Crystal & Space group & Case & Theory & Remark & Largest on-site spin moment [μ_B] \\
\hline
orthorhombic Zn$_{2}$MnN$_{3}$(100) surface & #36 & d$_{slab}$ = 9.4 Å & HSE & not the ground state & 1.923 \\
orthorhombic ZnPt$_{2}$Ti$_{3}$ & #51 & - & HISS & doubtful & 0.760 \\
orthorhombic VLaO$_{3}$(100) surface & - & d$_{slab}$ = 11.0 Å & r²SCAN & not the ground state & 1.613 \\
rhombohedral Al$_{2}$GaBAs$_{4}$ & #160 & V$_\text{Al}^{0}$ defect (site 1 of 2), supercell size: 32 atoms & LDA & - & 0.578 \\
PbMn2Cl6 & P-31m & (11-20) surface, 6.4 Å film & r²SCAN+rVV10 & doubtful: the result may have an error that comes from the set-up or the analysis & 4.475 \\
FrMnCl3 & P63/mmc & - & rSCAN & - & 4.509 \\
orthorhombic Ni$_{3}$K$_{2}$S$_{4}$(010) surface & #70 & d$_{slab}$ = 5.0 Å & r²SCAN & - & 0.781 \\
monoclinic YLaS$_{3}$ & #11 & As$_\text{S}$ defect (5-fold site), 1-in-24 replacement & TASK & doubtful: differences from other cells or methods may come from unequal k-meshes, smearings or other settings & 0.351 \\
tetragonal Pd$_{6}$FeW & #123 & - & HSEsol & - & 3.740 \\
VFeO$_{4}$-IV(001) surface & - & d$_{slab}$ = 9.5 Å & GGA-PBEsol & not the ground state & 3.662 \\
tetragonal Nd$_{2}$Be$_{2}$SiO$_{7}$(100) surface & #113 & d$_{slab}$ = 3.7 Å & HSE & - & 2.833 \\
dittmarite-type KH$_{2}$MnPO$_{5}$ & - & - & GGA-PBEsol & not the ground state & 4.063 \\
CaMo2O4 & Imma & - & GAM & - & 2.176 \\
InCrO3 & Pnma & (001) surface, 10.3 Å film & r²SCAN & not the ground state & 2.552 \\
cubic FeTl$_{2}$LiF$_{6}$ & #225 & V$_\text{F}^{0}$ defect, supercell size: 40 atoms & r²SCAN & doubtful: the run may have ended in a false, metastable or unconverged electronic or spin state & 4.086 \\
orthorhombic MnGdCsSe$_{3}$ & #63 & - & r²SCAN & not the ground state & 7.068 \\
scheelite VGdO$_{4}$ & - & - & r²SCAN & - & 6.943 \\
triclinic Zr$_{2}$CuNaF$_{11}$ & #2 & - & r²SCAN+rVV10 & - & 0.813 \\
Ba3IrO7 & P4/mbm & - & HSE & - & 0.453 \\
trigonal ZnMnBaF$_{6}$ & #149 & - & WC & - & 4.169 \\
hexagonal CoFrBr$_{3}$ & #194 & - & r²SCAN & - & 2.586 \\
KRb2MoSe4 & I-42m & - & HSEsol & - & 0.811 \\
cubic ReRb$_{2}$Cl$_{6}$(111) surface & #225 & d$_{slab}$ = 5.7 Å & r²SCAN & not the ground state & 2.070 \\
cubic Cr$_{2}$MgTe$_{4}$ & #227 & - & GGA-PBEsol & - & 3.089 \\